Computed values

We ran DFT (LDA) on AlNiNO in P4/nmm and found that its computed band gap is 0.00 eV.
When the point defect Siᵢ[0] in Ti₄SiC₂As in P6̄m2 (32-site supercell, all Δμ = 0 relative to the elemental phases) is calculated with DFT-r2SCAN, the defect formation energy is 0.76 eV.
When Sn substituting for As in La2Ir4AsP3 in P-4m2 (1 in 4) is calculated with DFT-r2SCAN, the substitution energy is 1.56 eV.
When the point defect Va_O[0] in calcite-type FeBO₃ in R3̄c (40-site supercell, all Δμ = 0 relative to the elemental phases) is calculated with r2SCAN+rVV10 (remark: doubtful: it includes the strain energy of another functional's geometry), the defect formation energy is 5.70 eV.
When the RhW (101) surface in P4/mmm (film thickness 6.7 Å) is calculated with DFT-r2SCAN, the density of states within about 0.2 eV of the Fermi level is 0.850 states/eV per atom.
We ran optB86b-vdW on the (001) surface of ScRu4Sn6 in I-42m (14.6 Å film) and found that its computed band gap is 0.00 eV.
When the EuFCl (100) surface in P4/nmm (film thickness 4.0 Å) is calculated with DFT-r2SCAN, the ionization energy is 3.17 eV.
When the Ni₂CoFe (112̄0) surface in P3̄m1 (film thickness 7.4 Å) is calculated with PET-OMat-S (machine-learned potential), the surface energy is 2.43 J/m2.
We ran v2-sregTM on a (100) film of Ti3Ru4Al (about 9 Å thick ({110} on the underlying cubic axes)) and found that its work function is 4.66 eV.
When the point defect Teᵢ[0] in Zn₇MgSeTe₇ in Cm (32-atom simulation cell) is calculated with DFT-PBEsol (remark: doubtful: it relaxed to a cell whose proportions differ from the given one's by over 8%), the computed widest gap near the Fermi level is 0.636 eV and the computed gap between filled and empty levels is 0.636 eV.
When a film, in (100) orientation, of AuIrTi (thickness t ≈ 13 Å (ordered-cell indices)) is calculated with DFT-r2SCAN, the density of states within about 0.2 eV of the Fermi level is 0.755 states/eV per atom.
When the point defect In_Ga in GaZnMg₆ in Amm2 (site fraction 1/8) is calculated with HISS, the density of states within about 0.4 eV of the Fermi level is 0.323 states/eV per atom.